We ran TASK on interstitial hydrogen near the interface between amorphous Al2O3 and monolayer MoS2 (0.4 Å into the monolayer MoS2 from interface 1, bonded to 1 O at charge +1, bonded to 1 S at charge -1) (remark: one site in one model; shallow levels aren't counted; its depth differs with its charge) and found that its stable charge state q for all Fermi levels in the gap of the MoS2 monolayer is 1 e.
When mercury on the titanium site in rutile TiO2 (net spin 1 μB at charge -1 and 0 μB at charge -2) is calculated with r²SCAN (remark: one charge is never the lowest (negative U); depends on the cell's size; the host also self-traps holes; such energies were too low in their lab check), the vertical optical transition energy for hole ionization at q = -1 is 1.05 eV.
We ran r²SCAN ΔSCF on F on O's site next to Ti on Hf's site in HfSiO4 [I41/amd] (charge +1, atom: F with 1 Si at 1.66 Å and 1 Hf at 2.22 Å, part of the defect) (remark: such values missed their lab check, which had only other elements) and found that its F 1s core-level shift with respect to F_O in the +1 charge state is -0.26 eV, its F 1s initial-state CLS vs. F_O (q = +1) is -0.32 eV and its final-state contribution to the F 1s core-level shift relative to F on the O site in charge state +1 is 0.06 eV.
We ran HSE06 on r²SCAN geometries on an H atom (of a hydroxyl; nearest O at 0.976 and 2.17 Å; its O has Ga at 1.87 Å (which has 4 O), Ga at 1.96 Å (6 O)) at interstitial H (charge +1; as a hydroxyl; nearest metals Ga at 2.4 Å, Ga at 2.5 Å, In at 3.0 Å, Ga at 3.2 Å and Ga at 3.3 Å) in amorphous In-Ga-O with In:Ga = 1:2 (remark: such values missed their lab check, which had only other elements; a learned potential made the glass; includes a lasting rearrangement of the glass) and found that its ²H quadrupole coupling constant C_Q is 0.265 MHz and its EFG tensor asymmetry is 0.06.
We ran r²SCAN on the titanium–yttrium complex (Ti_Hf–Y_Hf) in monoclinic HfO2 (charge -1) (remark: such values missed their lab check, which had only other elements) and found that its Hf 4f binding energy shift relative to defect-free bulk in the initial-state approximation (single atom 3.1 Å from the defect centre) is -0.17 eV and its Hf 4f binding energy shift relative to defect-free bulk in the initial-state approximation (single atom 4.2 Å from the defect centre) is -0.29 eV.
We ran RPBE//rev-vdW-DF2 on the step O3* → O2* + O* on hfac-precovered Ir(211) (1.6 hfac/nm²) (1.82 nm² cell, hfac: hexafluoroacetylacetonate) (remark: a stray imaginary mode, so a lower structure may lie near; no saddle was found on the path) and found that its maximum energy along the proposed path relative to the separately adsorbed products is 3.06 eV and its apparent barrier along the proposed path, referenced to the gas-phase reactant is -2.80 eV.
When a Zn atom (bonded to 4 O; to 5 O without the defect; 2.34 Å from the defect) at an O vacancy (charge 0; the missing O was bonded to 3 In and 1 Zn; nearest metals In at 1.7 Å, In at 2.2 Å, Zn at 2.3 Å, In at 2.7 Å and Zn at 3.4 Å) in amorphous In-Zn-O with In:Zn = 2:1 is calculated with LAK on r²SCAN geometries (remark: such values missed their lab check; a learned potential made the glass; it may ionize in a larger cell), the C_Q(⁶⁷Zn) is 28.4 MHz.
When diffusion of subsurface O toward the Sc-terminated ScSi(010) surface (axes c < a < b, the most weakly bound atom of an adsorbed layer of 10.3 O atoms/nm² (6 per cell), with the others left on the surface, from its most stable site 2.15 to 4.3 Å deep to that up to 2.15 Å deep) is calculated with rev-vdW-DF2 + harmonic transition-state theory (remark: not checked against measurements; a whole plane shifted sideways, so it may depend on the slab's size; the saddle leads to a state with a displaced host atom), the decimal logarithm of the rate constant k in reciprocal seconds at 200 °C is 3.0, the decimal logarithm of the rate constant k in reciprocal seconds at 300 °C is 4.7 and the decimal logarithm of the rate constant k in reciprocal seconds at 400 °C is 5.9.
We ran ωB97M-V/SMD//B3LYP-D4 on the transition state in the aqueous cleavage of the Ge-Se bond of GeH2(OH)-SeGeH3 (a cluster model of GeSe) by HBr (3 further explicit waters, etchant at 1 mol/L, its parts already together, direct path with no adduct; at this point: Ge-Br forms and Ge-Se breaks) (remark: the vibrations don't confirm a saddle) and found that its bond order (Wiberg) of the Ge–Se linkage to the departing fragment is 0.14, its q_IAO(central Ge) is 0.91 e, its IAO partial charge of the leaving selenium atom is -0.83 e and its Wiberg bond index (WBI) for the incipient Ge–Br bond is 0.83.
When one V atom on free-standing monolayer 1H-MoTe2 with one Te vacancy in the upper face is calculated with rev-vdW-DF2 on r²SCAN+rVV10 geometries (remark: the same calculation in r2SCAN+rVV10 missed its lab check), the depth of the deepest binding site below the free-atom energy (positive if bound) is 4.75 eV and the energy relative to an adatom on the pristine sheet at its deepest site is -2.74 eV.
When an O atom (bonded to 3 In and 1 Zn; 3.96 Å from the defect) at interstitial H (charge +1; as a hydroxyl; nearest metals Zn at 2.2 Å, In at 2.5 Å, Zn at 2.5 Å, In at 2.5 Å and In at 2.6 Å) in amorphous In-Ga-Zn oxide (In:Ga:Zn = 5:1:6) is calculated with LAK on r²SCAN geometries (remark: such values missed their lab check; a learned potential made the glass), the electric quadrupole coupling constant C_Q of the O-17 nucleus is 1.80 MHz.
When Al on Ga's site next to interstitial Li in wurtzite GaN [P63mc] (charge +1) is calculated with r²SCAN (remark: such values missed their lab check), the N 1s binding energy shift relative to defect-free bulk in the initial-state approximation (single atom 0.1 Å from the defect centre) is 0.46 eV, the N 1s binding-energy shift from the defect-free crystal in the initial-state approximation (average of 2 atoms 3.1 Å from the defect center, 3rd highest shift of 3 distinct groups at that distance) is 0.12 eV, the initial-state N 1s core-level binding-energy shift relative to the perfect crystal, averaged over 2 atoms 3.1 Å from the defect center (2nd highest value among 3 site types at that distance) is 0.54 eV, the N 1s binding energy shift from the defect-free crystal in the initial-state approximation, for one atom 3.1 Å from the defect centre (highest value of 3 site types at this distance) is 0.61 eV, the initial-state N 1s core-level binding-energy shift relative to the perfect crystal (single atom 3.2 Å from the defect center, lower value of the 2 inequivalent sites at that distance) is 0.11 eV and the initial-state N 1s core-level binding energy shift relative to the pristine crystal for an atom 3.2 Å from the defect center (higher value of 2 inequivalent site types at that distance) is 0.61 eV.